r²SCAN+rVV10 with HSE06 band edges gives substitutional In on the Cd site (In_Cd) in sphalerite-type CdTe (in the growth environment that most promotes this defect) a defect formation energy E^f for a mid-gap Fermi level of -0.01 eV.
r²SCAN with HSE06 band edges predicts that an O vacancy (V_O) in La3SbO3 in C2/m (4i site at (0.31, 0, 0.59), under the growth conditions most favorable for the defect) has a defect formation energy E^f for a mid-gap Fermi level of 0.85 eV.
r²SCAN+rVV10 with HSE06 band edges predicts that S on Sb's site in Sb2S3 in C2/m (site 4i at 0.13 0 0.49, in the growth that favours it most) has a defect formation energy E^f for a mid-gap Fermi level of 1.32 eV.
r²SCAN with HSE06 band edges gives substitutional Zn on the Cu site (Zn_Cu) in Cu2WO4 in P-1 (2i site at (0.22, 0.7, 0.4), under the growth conditions most favorable for the defect) a defect formation energy E^f for a mid-gap Fermi level of 1.33 eV.
r²SCAN+rVV10 with HSE06 band edges predicts that substitutional Pt on the Mo site (Pt_Mo) in 2H-MoS2 (in the growth environment that most promotes this defect) has a defect formation energy E^f for a mid-gap Fermi level of 3.36 eV.
r²SCAN+rVV10 with HSE06 band edges predicts that O on S's site in HfS3 in P21/m (site 2e at 0.74 0.25 0.45, in the growth that favours it most) has a defect formation energy E^f for a mid-gap Fermi level of 1.34 eV.
r²SCAN+rVV10 with HSE06 band edges gives Br on At's site in K8At5Br3 in R-3m (site 3b at 0 0 0.5, in the growth that favours it most) a defect formation energy E^f for a mid-gap Fermi level of -0.09 eV.
r²SCAN with HSE06 band edges gives O vacancy in Ga3AlO6 in R-3 (site 18f at 0.01 0.7 0.12, in the growth that favours it most) (remark: further charges may be stable) a defect formation energy E^f for a mid-gap Fermi level of 0.99 eV.
r²SCAN+rVV10 with HSE06 band edges predicts that substitutional C on the As site (C_As) in InAl2As3 in Cc (Wyckoff position 4a at (0.13, 0.26, 0.87), chemical potentials most favourable to the defect) has a defect formation energy E^f for a mid-gap Fermi level of 1.36 eV.
r²SCAN with HSE06 band edges gives interstitial H (H_i) in Zn2SnSiP4 in I-4 (in the growth environment that most promotes this defect) a defect formation energy E^f for a mid-gap Fermi level of 1.63 eV.
r²SCAN with HSE06 band edges predicts that Cl on O's site in Ca3MgO4 in Cmmm (site 4h at 0.26 0 0.5, in the growth that favours it most) (remark: further charges may be stable) has a defect formation energy E^f for a mid-gap Fermi level of 0.40 eV.
r²SCAN with HSE06 band edges gives substitutional Al on the Zr site (Al_Zr) in ZrGeO4 in I4_1/a (in the growth environment that most promotes this defect) (remark: further charges may be stable) a defect formation energy E^f for a mid-gap Fermi level of 1.80 eV.
r²SCAN with HSE06 band edges predicts that a Si vacancy (V_Si) in ZrSi2O6 in C2/c (in the growth environment that most promotes this defect) (remark: further charges may be stable) has a defect formation energy E^f for a mid-gap Fermi level of 5.63 eV.
r²SCAN with HSE06 band edges gives a Bi vacancy (V_Bi) in Bi6MgO8(SO4)2 in C2 (growth environment most conducive to this defect, lattice site 4c (0.16, 0.58, 0.99)) a defect formation energy E^f for a mid-gap Fermi level of 2.04 eV.
r²SCAN with HSE06 band edges predicts that C on O's site in Y2Si2O7 in P21/m (site 2e at 0.99 0.25 0.34, in the growth that favours it most) (remark: further charges may be stable) has a defect formation energy E^f for a mid-gap Fermi level of 4.39 eV.
r²SCAN+rVV10 with HSE06 band edges gives a Zn-on-Ag antisite (Zn_Ag) in AgZnGaTe3 in Cm (in the growth environment that most promotes this defect) a defect formation energy E^f for a mid-gap Fermi level of 0.46 eV.
r²SCAN with HSE06 band edges predicts that a Ga-on-In antisite (Ga_In) in In3GaN4 in Cm (2a site at x = 0, y = 0, z = 0, in equilibrium with the competing phases the host would decompose into) has a defect formation energy E^f for a mid-gap Fermi level of 0.01 eV.
r²SCAN with HSE06 band edges predicts that Zn vacancy in CdZnS2 in Pmc21 (in the growth that favours it most) (remark: further charges may be stable) has a defect formation energy E^f for a mid-gap Fermi level of 1.73 eV.
r²SCAN with HSE06 band edges predicts that Se vacancy in La2SiO4Se in Pbcm (in the growth that favours it most) (remark: further charges may be stable) has a defect formation energy E^f for a mid-gap Fermi level of 1.27 eV.
r²SCAN+rVV10 with HSE06 band edges gives interstitial Te in MgCd3Te4 in P-43m (in the growth that favours it most) a defect formation energy E^f for a mid-gap Fermi level of 1.83 eV.
r²SCAN with HSE06 band edges gives a Sm self-interstitial (Sm_i) in Li3SmSb2 in P-3m1 (in the growth environment that most promotes this defect) (remark: further charges may be stable) a defect formation energy E^f for a mid-gap Fermi level of 1.34 eV.
r²SCAN with HSE06 band edges gives an Ag vacancy (V_Ag) in AgCuO2 in C2/m (atomic chemical potentials pinned by the products of host decomposition) a defect formation energy E^f for a mid-gap Fermi level of 1.13 eV.
r²SCAN+rVV10 with HSE06 band edges predicts that Ga on Al's site in Sr2GaAlSe5 in Cmc21 (in the growth that favours it most) has a defect formation energy E^f for a mid-gap Fermi level of 0.15 eV.
r²SCAN with HSE06 band edges gives interstitial Li (Li_i) in W2O3(PO4)2 in Pnma (in the growth environment that most promotes this defect) (remark: further charges may be stable) a defect formation energy E^f for a mid-gap Fermi level of -1.05 eV.
r²SCAN+rVV10 with HSE06 band edges predicts that Sb vacancy in CdAlSbS in R3m (in the growth that favours it most) has a defect formation energy E^f for a mid-gap Fermi level of 3.34 eV.
r²SCAN with HSE06 band edges gives K vacancy in KMgP3O9 in P-6c2 (in the growth that favours it most) (remark: further charges may be stable) a defect formation energy E^f for a mid-gap Fermi level of -0.51 eV.
r²SCAN with HSE06 band edges predicts that substitutional Si on the Ga site (Si_Ga) in LaGaOS2 in Pbcm (in the growth environment that most promotes this defect) (remark: further charges may be stable) has a defect formation energy E^f for a mid-gap Fermi level of 1.75 eV.
r²SCAN+rVV10 with HSE06 band edges predicts that substitutional F on the S site (F_S) in ZrS2 in P6_3mc (Wyckoff position 2a at (0, 0, 0.12), chemical potentials most favourable to the defect) has a defect formation energy E^f for a mid-gap Fermi level of 0.31 eV.
r²SCAN with HSE06 band edges predicts that substitutional Pm on the Mg site (Pm_Mg) in antifluorite Mg2Ge in Fm-3m (in the growth environment that most promotes this defect) has a defect formation energy E^f for a mid-gap Fermi level of 1.06 eV.
r²SCAN+rVV10 with HSE06 band edges gives O on Bi's site in Sm3Au3Bi4 in I-43d (in the growth that favours it most) (remark: further charges may be stable) a defect formation energy E^f for a mid-gap Fermi level of 3.84 eV.
r²SCAN+rVV10 with HSE06 band edges gives Te vacancy in Cd2TeSe in I-42d (in the growth that favours it most) (remark: further charges may be stable) a defect formation energy E^f for a mid-gap Fermi level of 1.43 eV.
r²SCAN with HSE06 band edges gives interstitial H (H_i) in Sc2Se2S in C2/m (in the growth environment that most promotes this defect) a defect formation energy E^f for a mid-gap Fermi level of 1.19 eV.